crystal	system	theory	remark	result
substitutional F at the O site in a-InGaZnO with In:Ga:Zn = 3:1:1	site-averaged	HSE06 (relaxed in HSE06)	a learned potential made the glass; not checked against measurements; some sites trap no further electrons; some of its traps are shallow in r2SCAN, and may ionise in a larger cell	(+1/-1) CTL below the CBM -1.02 eV
O interstitial in amorphous In-Ga-Zn-O (In:Ga:Zn = 2:1:1)	site relaxing to an O–O peroxide dimer in the 0 charge state, with neighbors Ga at 2.09 Å and In at 2.29 Å on one end, two In at 2.18 and 2.19 Å on the other	HSE06	a learned potential made the glass; not checked against measurements, and a related check on crystals missed; the RPA puts such levels lower in energy; one site in one model	(0/-2) CTL below the CBM 0.79 eV
interstitial O₂ in a-InGaZnO with In:Ga:Zn = 4:2:3	site: beside a void, form at q = 0: triplet O₂, metal bonds: none on the first O, In at 2.58 Å on the second O	HISS	a learned potential made the glass; not checked against measurements, and a related check on crystals missed; one site in one model	(0/-2) CTL below the CBM 1.24 eV; (0/-1) CTL below the CBM 1.37 eV; (-1/-2) CTL below the CBM 1.10 eV
substitutional Cl at the O site in a-InGaZnO with In:Ga:Zn = 3:2:1	O site with Zn–O = 2.01 Å and In–O = 2.04, 2.10 Å before defect formation	HISS	a learned potential made the glass; not checked against measurements; one site in one model; the ion has left its site, so it's more like an interstitial near a neutral vacancy	(+1/-1) CTL below the CBM -0.53 eV